First-principles data

When the magnesium–tin complex (Mg_Ga–Sn_Ga) in β-Ga2O3 (C2/m, monoclinic) (charge +1, spin 1/2, on the Ga site with 6 O at a mean 2.00 Å and the Ga site with 6 O at a mean 2.00 Å, about C1 symmetry, nucleus: Mg with 6 O at 1.98 to 2.12 Å, part of the defect, 2.12 Å from the atom with the most spin) is calculated with PBEsol on HSE06 geometries, the magnesium-25 quadrupole coupling constant eQV_zz/h is 5.38 MHz and the spin-up minus spin-down electron count in the atom's Voronoi cell is -0.003 electrons.
We ran optB88-vdW on rev-vdW-DF2 geometries on an ordered monolayer of the phosphonic acid C4H11O3P (R-PO(OH)2 → RPO3H* + H*, R = butyl, H* on a surface anion) on bare RuO2(110) surface (2.55 molecules per square nanometre, with 1 in the computational cell) (remark: this kind of calculation missed its lab check; r2SCAN+rVV10's magnetism here may be an artefact; such changes were mostly too negative; noisy by about 0.05 eV; without spin, though the layer may be magnetic) and found that its change in work function after coating (Δφ) is -0.74 eV.
We ran LDA on r²SCAN+rVV10 geometries on a shorted capacitor of polar (Pca21) ZrO2 (111) between Ru(0001) electrodes (6 cation planes thick, hcp Ru strained to fit the film, abrupt single-domain model, polarization counted from cubic fluorite, with 1 O added for each outermost cation at its top interface, polarized away from the top interface) (remark: not checked against measurements) and found that its through-thickness electric field in the film (positive along P, negative against it) is -3.0 MV/cm.
When the formation of Ta(SiH3NC(CH3)3)(N(CH3)2)3(SiH3) from Ta((CH3)3CN)(N(CH3)2)3 and Si2H6 in the gas phase is calculated with ωB97M-V//ωB97X-D3(BJ) (remark: not checked against measurements; a lower saddle may exist), the enthalpy of activation at 298 K (singlet pathway, from separated reactants) is 118.9 kJ/mol.
When the densely packed steps that alternate between A and B on the (0001) facet of Co (P63/mmc, hexagonal) (vicinal (0 1 -1 10) (terrace width 10.6 Å), single-layer steps of two alternating kinds, no reconstruction, Co site with CN 11 (cutoff 2.92 Å)) is calculated with DFT (PBEsol), the displacement u_⊥ from the bulk lattice site (normal to the vicinal plane, positive outwards) is 0.04 Å, the average relative bond-length change Δd/d_bulk is -0.3 %, the centroid of the occupied d-projected DOS with respect to E_F is -2.17 eV and the local magnetic moment is 1.59 Bohr magnetons.
We ran r²SCAN on r²SCAN+rVV10 geometries on an O atom (bonded to C, and to 2 In of the surface) of intact adsorbed HCOOH on bare bixbyite In2O3(111) (coverage 0.56 per nm²) (remark: at best metastable, as a reacted form is lower; a bond of the surface opens) and found that its net Bader charge of the oxygen atom in the ground state is -1.23 e, its final-state Bader charge of O, including the core-hole charge is -0.75 e and its number of electrons gained by the adsorbate on core-hole formation from Bader analysis, which overestimates the charge transfer is 0.41.
We ran DD-PBE0 on HSE06 geometries on the aluminum–fluorine complex (Al_Ti–F_O) in rutile (TiO2) (charge -1, spin 1/2, about C1 symmetry, nucleus: Al with 5 O at 1.87 to 1.95 Å and 1 F at 1.91 Å, part of the defect, 3.48 Å from the atom with the most spin) and found that its aluminum-27 nuclear quadrupole coupling eQV_zz/h is -4.77 MHz and its spin-up minus spin-down electron count in the atom's Voronoi cell is 0.000 electrons.
When the reaction TiCpCl3* → TiCpCl2* + Cl* on Si-terminated C54-TiSi2(111) precovered with 13.9 H per nm² (in-plane cell area 1.36 nm²) is calculated with optB88-vdW//rev-vdW-DF2 (remark: the same calculation in rev-vdW-DF2 missed its lab check on clean surfaces' barriers; the surface itself rearranges; may include a further rebuilding of the surface), the intrinsic activation energy of the surface step, from the adsorbed reactant is 0.87 eV and the E_TS relative to the gas-phase reactant is 0.14 eV.
When one F atom replacing one O atom in amorphous Ga-Zn oxide (Ga:Zn atomic ratio 2:1) (O site, originally CN = 3 with r(O–Ga) = 1.84, 1.88 Å and r(O–Zn) = 1.96 Å, E_C − E_F = 0, w.r.t. ½F2 and ½O2) is calculated with HSE06 (relaxed in HSE06) (remark: a learned potential made the glass; not checked against measurements; one site in one model), the energy of formation for charge state -1 is 0.49 eV.
We ran PBEsol on HSE06 geometries on substitutional beryllium on the hafnium site (Be_Hf) in monoclinic HfO2 (charge -1, spin 1/2, about C1 symmetry, nucleus: Hf with 7 O at 2.03 to 2.24 Å, 2.24 Å from the atom with the most spin) (remark: this charge is never the stable one) and found that its spin-up minus spin-down electron count in the atom's Voronoi cell is -0.005 electrons.
We ran RPBE//r²SCAN+rVV10 on the etch step (*N)2(*NH)Si(SH) + HF(g) → (*N)2(*NH)SiF + H2S(g) (HF replacing SH) on β-Si3N4(0001) surface with 6.0 NH2 groups and 6.0 NH groups per nm² (simulation cell of 1.50 nm²) (remark: not checked against measurements) and found that its binding energy of the reactant to the surface (negative if bound) is -0.40 eV.
We ran HSE06 hybrid DFT on Ge on Ga's site with added H near the interface of Si3N4 on the polar faces of GaN (interface 1 (Si3N4 on Ga-polar GaN(0001)), 3.2 Å into the GaN) (remark: one site in one model; shallow levels aren't counted; the passivant doesn't stay bonded at the defect) and found that its stable defect charge at E_F − E_V = 0, with E_V that of GaN is 2 e and its stable defect charge state at E_F = E_C of GaN is 0.00 e.